Computed values

r2SCAN+rVV10 gives the etch step (*Si)GeH2F + HF(g) + H2O(g) → *SiH + GeH2F2(g) + H2O(g) (HF breaking the last Ge-Si back bond, with H2O as the proton's relay) on Si(111), with one H on each top Si atom (1.15 nm² cell) (remark: this method missed its lab check on barriers) an energy barrier from the adsorbed reactants to the transition state of 1.90 eV, a transition-state energy relative to the separated reactants of 0.90 eV and a reverse barrier from the adsorbed products of 1.56 eV.
rev-vdW-DF2//r2SCAN+rVV10 predicts that the reaction MeSO3H → CH3O3S* + H* (by C-H scission; MeSO3H = methanesulfonic acid) on clean W(110) (slab cell with a surface area of 1.13 nm²) (remark: r2SCAN+rVV10 missed its lab check on barriers; a lower path may exist; a lower, reacted state exists) has an E_a from the adsorbed state of 0.59 eV.
r2SCAN+rVV10 gives the etch step (*N)2(*NH)SiF + H2O(g) → (*N)2SiF(OH)···*NH2 (H2O adding across the Si-N back bond (to *NH); biaxially strained by -2%) on β-Si3N4(0001) with surface group densities of 6.0 nm⁻² for NH2 and 6.0 nm⁻² for NH (1.44 nm² slab model) a change Δp in the outward component of the cell's electric dipole moment from the starting surface to the final state with products adsorbed of 0.05 e Å.
r2SCAN ΔSCF on r2SCAN+rVV10 geometries gives an N atom (in C6H6N; bonded to H and C, and to Si of the surface) of the adsorbed product of the step OH* + aniline → NHPh* + H2O on amorphous SiO2 with 4.1 OH groups/nm² (θ = 0.69 nm⁻²) (remark: its lab check passed, but had no case like this; one small patch, and a learned potential made the glass; the surface is metastable, as it has a lower form; the product may have lower forms) a BE(N 1s) relative to E_vac of the surface prior to adsorption (single-line experimental calibration) of 404.59 eV.
r2SCAN+rVV10 with HSE06 band edges gives an aluminum interstitial in GaSb (dopant-favourable growth limit, μ_Al − μ_Al(elemental) = -0.06 eV) (remark: an unsure finite-size correction; a lower state may be missing; not checked against measurements) a defect formation energy ΔH_D,q (q = +1, E_F = E_V) of 1.88 eV and a formation energy ΔE_f with the Fermi level at the center of the bandgap of 2.32 eV.
rev-vdW-DF2 predicts that the reaction CH2C(CH2)CHO* → CH2C(CH2)CO* + H* on Ru(0001) (remark: not checked against measurements) has a surface reaction energy ΔE, each adsorbate in its own cell of -0.18 eV.
PBE0-D3(BJ)//ωB97X-D3(BJ) gives the gas-phase dissociative ionization e⁻ + AlMe2(iBu) → AlMe(iBu) + CH3⁺ + 2 e⁻ (remark: not checked against measurements) a reaction threshold energy from thermochemistry at 0 K of 13.36 eV.
r2SCAN gives an O vacancy in amorphous InGaZnO4 (cooled at 3 K/ps) (mean over O sites bonded to 1 In + 1 Ga + 1 Zn) (remark: a learned potential made the glass; not checked against measurements) an energy referenced to the average over O sites, charge +2 of 0.12 eV.
ωB97M-V//ωB97X-D3(BJ) predicts that the gas-phase dissociative electron attachment e⁻ + AcOtBu → (CH3)3COC(O)CH2 + H⁻ (parent molecule: tert-butyl acetate) (remark: not checked against measurements) has a reaction threshold energy from thermochemistry at 0 K of 3.42 eV.
r2SCAN gives Ru at the Σ9 (114)[1-10] symmetric tilt grain boundary in bcc Mo (one solute atom per 0.84 nm²) (remark: only its sign was checked against measurements) a ΔW_sep per solute atom (Rice-Wang), solute at the most stable site of either fracture surface, negative for embrittlement of 0.17 eV and a segregation-induced change in ideal work of fracture per unit area, solute at its most stable site on either fracture surface of 0.03 J/m^2.
LC-ωPBE-D3(BJ)/SMD//B3LYP-D4 predicts that the aqueous cleavage of the Si-O bond of SiH(OSiH3)2-OSiH3 (a cluster model of hydrogen silsesquioxane) by water (helped by H3PO4) (3 further explicit waters, etchant at 1 mol/L, associative path) (remark: this method missed its lab check; the change with temperature is unreliable) has a log10 of the Eyring rate constant per bond (s⁻¹) at 80 °C and 1 M etchant of 0.1 and a log10 of the Eyring rate constant per bond (s⁻¹) at 160 °C and 1 M etchant of 0.4.
r2SCAN+rVV10 gives a bilayer of H-MoSTe (Te-Mo-S from the bottom) on WSe2 in AbA AcA stacking (stacking written from the bottom layer up, anion sites capitalized, lattice mismatch fully accommodated by strain) (remark: not checked against measurements) a relative energy with respect to AbA BaB stacking of 74.29 meV per unit cell, an interlayer distance between facing atomic planes of 4.028 Å and an electrostatic potential difference (vacuum above minus vacuum below) of -1479.1 mV.
transition-state theory on ωB97M-V//r2SCAN+rVV10 gives the reaction O-H* + HfCp(OMe)3 → O-Hf(OMe)3* + CpH (HfCp(OMe)3 = (cyclopentadienyl)trimethoxohafnium) at a full inhibitor layer of bis(dimethylamino)dimethylsilane (bound by SiMe2(NMe2)2 + H* → SiC4H12N* + C2H7N; 1.7 per nm²) on amorphous HfO2 with 6.7 OH/nm² (in-plane cell area 1.19 nm², pressure of the gas 10 Pa) (remark: not checked against measurements; one patch of a glass that a learned potential made; with estimated vibrations) a log10 of the forward rate constant from the adsorbed state (s⁻¹) at 250 °C of -2.2.
r2SCAN+rVV10//rev-vdW-DF2 gives the CH3F* → CH3* + F* step on the Al-terminated γ-TiAl(110) slab (remark: not checked against measurements; the slab's lower magnetic state isn't used) a surface reaction energy ΔE, each adsorbate in its own cell of -1.72 eV.
RPBE//r2SCAN+rVV10 predicts that the reaction H* + H* → H2(g) (recombinative desorption; both atoms leave one Ge atom) with both atoms from the first of two neighbouring top atoms that aren't dimerised (GeH-H and GeH-H) on biaxially strained H-covered Ge(001)-(2×1), ε = +1.5% (lateral cell area of 2.64 nm²) (remark: not checked against measurements; includes a rearrangement after desorption) has an energy cost of desorbing the gaseous product from the surface of -0.33 eV.
r2SCAN-D4//ωB97X-D3(BJ) gives the gas-phase dissociation HfCpCl2 → HfCl2 + Cp (remark: not checked against measurements) a bond cleavage energy at 0 K of 4.69 eV.